1. surface step Mo(CO)₆* → Mo(CO)₅* + CO* on Si-terminated tetragonal MoSi₂(112) with a preadsorbed Mo coverage of 19.4 nm⁻², 1.65 nm² cell: harmonic transition-state theory on RPBE//rev-vdW-DF2 (remark: an adsorbed state may be short-lived; only an estimate, as no saddle converged; may be too fast, as any rise to the separated fragments isn't counted) log10 of the forward rate coefficient in s⁻¹ at 200 °C 11.1, log10 of the forward rate coefficient in s⁻¹ at 300 °C 11.3, log10 of the forward rate coefficient in s⁻¹ at 400 °C 11.4
2. WC (tungsten carbide) in P-6m2, hexagonal, freestanding 1.28-nm-thick (0001)-oriented thin film, 9 atomic layers, both faces W-terminated, with 6.8 H atoms/nm² adsorbed in an ordered layer on the top face, 300 K, current along [11-20]: PBEsol on rescaled r²SCAN geometries (remark: not checked against measurements) Sharvin conductance per unit width 6.97 G₀/nm, ballistic conductance per unit cross-sectional area 0.425 ×10¹⁵ S/m², Sharvin conductance per unit area relative to the bulk value 1.40, ratio of electrical conductivity to that of the bulk for a common constant relaxation time 1.16, fraction of the adsorbate-free film's ballistic conductance along the same lattice direction 0.998
3. SiO₂/4H-SiC(11-20), Si atom (bonded to 3 O at 1.61 to 1.72 Å and 1 C at 1.79 Å; 2.9 Å from the defect's centre; 0.5 Å into the amorphous SiO2 from the interface) at Si on C's site (charge +4; 2.4 Å into the 4H-SiC from the interface) in a stack: HSE06 hybrid DFT (remark: one small model of the interface; includes a wider rearrangement of the stack; atoms move off their sites) Si IAO charge (ground state) 1.64 e
4. beryllium and tin co-doped zinc blende AlN, 25 at.% Be and 25 at.% Sn on the cation sublattice, stress-free, one quasi-random Al24Be12Sn12N48 cell: HSE06 on r²SCAN+rVV10 geometries (remark: this method missed its lab check) calculated bandgap (counting any defect levels) 2.83 eV
5. MoP in P-6m2, free-standing 1.18 nm diameter [0001] nanowire, 24 atoms per repeat, as Mo12P12, 300 K, current along the wire: r2SCAN meta-GGA (remark: not checked against measurements; magnetic here, unlike the bulk, perhaps spuriously; functionals differ widely on its moments; another spin state competes; another spin state is nearly tied, and may conduct very differently) ratio of electrical conductivity to that of the bulk for a common constant relaxation time 0.447, percentage of ballistic conductance from the spin channel that dominates transport 50 %
6. β-Si₃N₄(0001) with NH₂ and NH coverages of 6.0 and 6.0 nm⁻², band of the Si-N stretch of NH2 bonded to Hf and Si (mixed with the Si-N stretch of NH bonded to Hf and Si; symmetric Si-N stretch of N bonded to Hf and two Si; the higher in wavenumber of 2 such; 2 modes per cell) at the reacting site after the step N-H* + N-HfCl3* → (N)2HfCl2* + HCl (earlier: HfCl4 binds at N-H and loses Cl as HCl), 1.5 nm² cell: DFT (PBEsol) (remark: another conformer than in r2SCAN+rVV10; the product may have lower forms) average length of the bonds undergoing the stretching vibration 1.759 Å
7. amorphous SiO2 of ordinary density, built by bond switching, reaction Si-O + HCl → Si-Cl + H-O of one molecule with one Si-O bond, at one 1.62 Å bond picked as typical, with the attacked Si bonded to 4 O, and the leaving O to 2 Si at an angle of 156° to the bond: r²SCAN on r²SCAN+rVV10 geometries (remark: the same calculation in r2SCAN+rVV10 missed its lab check on reaction energies; the glass is a bond-switching model; the attacked bond doesn't fully break) energy of the product minus that of the free molecule plus the empty glass 1.50 eV
8. amorphous In-Ga-Zn oxide (In:Ga:Zn = 1:3:2), O atom (bonded to 1 In, 1 Ga and 2 Zn; 2.33 Å from the defect) at interstitial H (charge -1; as H on metal; nearest metals In at 1.9 Å, Ga at 1.9 Å, Zn at 2.0 Å, Ga at 3.1 Å and Ga at 3.3 Å): r2SCAN meta-GGA (remark: not checked against measurements; a learned potential made the glass; usually not the lowest form at this charge; without the cell's charged background, about 0.2 eV higher per unit of positive charge; with the core hole its sign may differ) initial-state ΔBE(O 1s) vs. the O mean in the defect-free film 0.06 eV, initial-state chemical shift of the O 1s XPS binding energy from the same atom's defect-free value -0.63 eV
9. Si-O bond-breaking step in wet etching of Zr silicate by aqueous H₃PO₄ (cluster model SiF₃-OZr(OH)₃), 3 further explicit waters, etchant at 1 mol/L, associative path: r²SCAN-D4/SMD//B3LYP-D4 (remark: this method missed its lab check; the change with temperature is unreliable; rough, as its top isn't a saddle; the metal has fewer neighbors than in many solids, so may react far more easily than its film; the metal may hold too few waters; forms with a further bridge, which can be much lower, were left out) log10 of the Eyring rate constant per bond (s⁻¹) at 80 °C and 1 M etchant 4.5, log10 of the Eyring rate constant per bond (s⁻¹) at 160 °C and 1 M etchant 6.2
10. amorphous indium gallium zinc oxide with an atomic ratio of In:Ga:Zn = 2:1:2, In atom (neighbours O at 2.05, 2.17, 2.17 and 2.28 Å; H at 1.77 Å; nearest metal Zn at 2.99 Å; 1.77 Å from the defect) at an O vacancy with one H 2.2 Å away (charge -1; as H on metal; the missing O was bonded to 3 In and 1 Ga; the metals nearest to the vacant site are Ga at 1.6 Å, In at 2.2 Å, In at 2.5 Å, In at 2.5 Å and Ga at 3.4 Å): HSE06 on r²SCAN geometries (remark: such values missed their lab check, which had only other elements; a learned potential made the glass; it may ionize in a larger cell; metals trap two of the electrons, and in HSE06 such forms are almost never as stable as charge +1; the sign means little, as η is near 1) C_Q(¹¹⁵In) -205 MHz, electric-field-gradient (EFG) asymmetry η 0.98
11. H-occupied O vacancy in amorphous Sn-Zn oxide with Sn:Zn = 1:2, mean over sites, Fermi level at the conduction band minimum, against ½O2 and ½H2: r2SCAN meta-GGA (remark: a learned potential made the glass; not checked against measurements) defect formation energy E^f[X^q] for q = +1 3.11 eV
12. initially clean Cu(110) with 5.6 N atoms added per nm², recoil ejection of N from the surface, kick along the outward normal to the N atom, which has 4 N-Cu bonds to the surface and is outermost, 0.72 nm² cell at 0 K, one trajectory after a recoil of 5.747 eV: r²SCAN molecular dynamics highest force resisting the escape of N from the surface 3.54 eV/Å, height gained by the nitrogen atom at the force maximum 1.07 Å, exit angle relative to the surface normal as the nitrogen breaks free 5 deg, lateral kinetic energy of the N atom as it clears the surface 0.00 eV, substrate kinetic energy as the nitrogen atom escapes from the surface 0.28 eV, largest slab-atom displacement at the moment the ejected N comes clear 0.35 Å
13. amorphous indium gallium zinc oxide with an atomic ratio of In:Ga:Zn = 3:2:1, Zn atom (bonded to 4 O and 1 H; to 4 O without the defect; 1.83 Å from the defect) at an O vacancy holding one H (charge -1; as H on metal; the missing O was bonded to 1 In, 1 Ga and 1 Zn; nearest metals Zn at 1.9 Å, Ga at 1.9 Å, In at 2.2 Å, Ga at 3.2 Å and In at 3.7 Å): HSE06 on r²SCAN geometries (remark: such values missed their lab check; a learned potential made the glass; metals trap two of the electrons, and in HSE06 such forms are almost never as stable as charge +1) ⁶⁷Zn NQCC (C_Q) -13.2 MHz
14. Al,H-codoped polar orthorhombic HfO₂ (Pca2₁) with Al on 6.25% of cation sites and H on 3.12% of anion sites, stress-free, one quasi-random Hf30Al2O62H2 cell, uniform polarization reversal with the polar and spacer layers swapping roles: r2SCAN meta-GGA (remark: not checked against measurements; another path to the same state is lower) energy barrier to polarisation reversal, ΔEb 69.9 meV per formula unit
15. c-In₂O₃, Na_In, on the In site with 6 O neighbours at a mean 2.19 Å, net spin 1 μB at charge +1 and 0 μB at charge 0: DD-r²SCAN (remark: the same atoms are lower as another defect; the host itself traps this carrier about as well) (+/0) defect level above the top of the valence band 0.98 eV, (+/0) defect level below the bottom of the conduction band 2.54 eV
16. the reaction Cu(hfac)(cod)* → Cu(cyclo[CCH2CH2CHCHCH2CH2CH])(hfac)* + H* on Al-terminated θ-CuAl2(001) precovered with 3.8 C2H5 per nm², 1.83 nm² cell, cod: 1,5-cyclooctadiene, hfac: hexafluoroacetylacetonate: r²SCAN+rVV10//rev-vdW-DF2 (remark: the same calculation in rev-vdW-DF2 missed its lab check on clean surfaces' barriers; the layer rearranges into a higher form than its reference, and a lower one may exist; an adsorbed state may be short-lived; it may split as it lands; the barrier may be too high, as the path starts above the reactants' lowest state; the surface itself rearranges) transition-state energy relative to the adsorbed reactant 1.79 eV
17. bare (0001)-oriented ruthenium surface, C atom (bonded to H and 2 C, and to 2 Ru of the surface; one of 2 alike) of intact adsorbed Pt(MeCp)Me3, coverage 0.99 per nm²: RPBE ΔSCF on r²SCAN+rVV10 geometries (remark: not checked against measurements; partly dissociated, with a bond stretched by over 18%; at best metastable, as a reacted form is lower) core-level C 1s binding-energy shift (relative to C bonded to H, 2 C and Pt in gaseous Pt(MeCp)Me3, a mean over 2 such atoms, after adding the adsorbate-free surface's work function) -0.83 eV
18. adsorbate-free GaN(10-10), band of the symmetric C-H stretch of CH3 bonded to Si (the lower in wavenumber of 2 such; one mode per cell) at the reacting site after the step SiMe3(NMe2) → SiMe3* + NMe2*, 1.0 nm² cell: r²SCAN+rVV10 (remark: not checked against measurements; the product may have lower forms) integrated IR absorption intensity per cell, polarised along the surface normal 4.1 km/mol
19. reaction Rh(EtCp)(cod)* → Rh(cyclo[C(CHCH3)CHCHCHCH])(cod)* + H* on Rh(111) precovered with 7.6 O per nm², 1.57 nm² cell, cod: 1,5-cyclooctadiene: harmonic transition-state theory on optB88-vdW//rev-vdW-DF2 (remark: the same calculation in rev-vdW-DF2 missed its lab check on clean surfaces' barriers; includes a transfer of charge that depends on the cell, and is probably overstated; the layer has a lower arrangement that the search missed; the layer rearranges into a higher form than its reference, and a lower one may exist; the search may have missed a lower arrangement of the layer; may be too fast, as any rise to the separated fragments isn't counted) log10 of the forward rate coefficient in s⁻¹ at 200 °C 1.8, log10 of the forward rate coefficient in s⁻¹ at 300 °C 3.6, log10 of the forward rate coefficient in s⁻¹ at 400 °C 4.9
20. NiSi(010) (clean surface, Pnma indexing, b = shortest axis), F atom (bonded to C; one of 3 alike) of intact adsorbed CF3, coverage 0.89 per nm²: r²SCAN ΔSCF on r²SCAN+rVV10 geometries (remark: not checked against measurements; the thin slab distorts; the surface is metastable, as it has a lower form; at best metastable, as a reacted form is lower) F 1s binding energy shift relative to F bonded to H in gas-phase HF (work function of the adsorbate-free surface added) -2.91 eV, F 1s BE shift, initial-state part (adsorbate-free surface WF added, reference: F bonded to H in gas-phase HF) 1.02 eV, F 1s BE shift due to final-state effects, referenced to F bound to H in HF vapor (WF of the adsorbate-free surface added to the BE) -3.93 eV
21. short-circuited Pt(111)/Hf₀.₅Zr₀.₅O₂(111)/Pt(111) capacitor with the film in the ferroelectric Pca2_1 phase, 6 cation planes thick, ordered alloy, fcc Pt strained to fit the film, abrupt single-domain model, polarization counted from cubic fluorite, with 1/2 O added and 1/2 H added for each outermost cation at its top interface, polarized toward the top interface: r²SCAN+rVV10 (remark: not checked against measurements; an electrode reconstructed) zero-field Pz of the mid-film structure (cubic fluorite reference) 36.0 μC cm⁻², electric displacement D at the film center 36.8 μC cm⁻², εzz at the film center (relative to bulk at the same in-plane lattice) -0.3 %
22. SiO₂/Si(001), Si atom (bonded to 3 O at 1.61 to 1.62 Å and 1 B at 2.09 Å; bonded to the added B; 0.3 Å into the Si from the interface) at a Si dangling bond (backed by three Si, a model of the Pb1 centre) with B in place of the Si (charge 0; 1.1 Å into the Si from the interface) in a stack: HSE06 ΔSCF (remark: atoms' shifts narrowly missed their lab check; one small model of the interface; the frozen core made Si's shifts 12% too large in test molecules) Si 2p binding energy shift with respect to the same atom without the defect -0.08 eV
23. the gas-phase reaction In(CF3)Cl2 → In(CF3)Cl + Cl: a collision-limit estimate on CCSD(T)//PBE0-D3(BJ) (remark: not checked against measurements) upper-bound log10 k(p→∞) at 200 °C, with k in s⁻¹ -22.6, upper-bound log10 k(p→∞) at 300 °C, with k in s⁻¹ -15.6, upper-bound log10 k(p→∞) at 400 °C, with k in s⁻¹ -10.7
24. In-Zn-O in the amorphous phase (In:Zn at. ratio 1:2), O atom (neighbours In at 2.08 Å (which has 5 O), In at 2.15 Å (6 O), In at 2.16 Å (6 O); 2.51 Å from the defect) at interstitial H (charge -1; as H on metal; nearest metals In at 1.9 Å, Zn at 2.0 Å, In at 2.2 Å, In at 3.2 Å and In at 3.2 Å): LAK ΔSCF on r²SCAN geometries (remark: not checked against measurements; a learned potential made the glass; usually not the lowest form at this charge; without the cell's charged background, about 0.2 eV higher per unit of positive charge) core-electron binding energy shift ΔCEBE of O 1s from the O mean in the defect-free film -1.08 eV